Calculated properties

MoCoGe4 [Pmc21, No. 26], neutral molybdenum vacancy defect, 24-atom cell, from the pure elements | DFT (PBEsol) | E_form: 1.58 eV
NaBeP [P4/nmm, No. 129], (101) slab, 13.0 Å film | HSE06 hybrid DFT | calculated band gap: 1.23 eV
tristrontium dibismuthide (Sr3Bi2) [P-3m1, No. 164], (11-20) slab, 14.1 Å film | HSE06 hybrid DFT | average nearest-neighbor distance: 3.351 Å | vertical distance between the film's topmost and bottommost nuclei: 11.54 Å | separation of the closest pair of atoms: 3.277 Å
LaOBr, (101) film, about 14 Å thick, with Y for the outermost La | r2SCAN meta-GGA | electron affinity (EA): 1.07 eV
Fe2Ir3RhPt3 [Cm] | MACE-MPA-0 (machine-learned potential) (remark: not the ground state) | transverse acoustic velocity v_T in polycrystalline form: 2.698 km/s | Debye characteristic temperature from elastic data: 369.0 K
rubidium chloride (RbCl) [R3m, No. 160], barium-for-rubidium substitution (site 1 of 2), 1 in 14 | DFT (PBEsol) (remark: doubtful: the moment doesn't fit the electron count, so bands are partly filled on this k-mesh) | total spin moment per cell: 0.749 μB | highest spin moment of any atom: 0.013 μB
Y3SbO7 [Cmcm, No. 63], hafnium-for-yttrium substitution (8-fold site), 1 in 12 | r²SCAN+rVV10 | substitution energy: 2.57 eV
ScPd7Ga2 [I4/mmm, No. 139], (100) slab, 8.0 Å film | PET-OMAD-S (machine-learned potential) | E_surf: 1.59 J m-2
NaYPO4F [C2/m], Ca substituting for Y, 1 in 4 | vdW-DF-cx | total spin moment per cell: 0.999 μB | highest spin moment of any atom: 0.126 μB
Mo3RuGe4 [R3, No. 146] | r2SCAN meta-GGA | enthalpy of formation: -0.10 eV per atom
Ti2MnPd9 [P4/mmm], Re substituting for Mn, 1 in 4 | r2SCAN meta-GGA | substitution energy: 2.18 eV
NbW [Amm2, No. 38] | HSE06 hybrid DFT | calculated band gap: 0.00 eV
Ga4AlN3P2 [C2, No. 5], (100) slab, 15.4 Å film | HSE06 hybrid DFT | calculated band gap: 1.24 eV
PdCu8, slab model of the (100) surface, about 12 Å thick ({110} on the underlying cubic axes), with Zn for the outermost Cu | DFT (PBEsol) | average nearest-neighbor distance: 2.497 Å | thickness between the outermost atoms: 10.18 Å | distance from a substituted site to the nearest host atom in the film: 2.517 Å
BaLaVO4 [Cmcm, No. 63] | HSE06 hybrid DFT (remark: doubtful) | calculated band gap: 0.81 eV
Ta4MoCr [P4/mmm], (110) surface, 11.2 Å film | HSE06 hybrid DFT (remark: doubtful: it includes the strain energy of another functional's geometry) | E_surf: 2.75 J m-2